{"compound": "intermetallic PtAg3", "space_group": "C2/m", "system": "(010) face, 4.2 Å film", "method": "BEEF-vdW", "calculated band gap [eV]": 0.0}
{"compound": "Ti4InGeN2", "space_group": "P-6m2", "method": "LDA", "density of states within about 0.4 eV of the Fermi level [states/eV per atom]": 0.549}
{"compound": "Sr3Mg3Ga8", "space_group": "C2/m", "method": "SG4", "density of states within about 0.4 eV of the Fermi level [states/eV per atom]": 0.324}
{"compound": "K6Fe2O5 (potassium iron oxide)", "space_group": "Cm", "system": "neutral O vacancy (V_{O}) (site 3 of 3), 26-atom cell", "method": "HSE06", "mean outward shift of the defect site's first shell of neighbours [Å]": 0.559, "largest shift of a host atom [Å]": 0.561}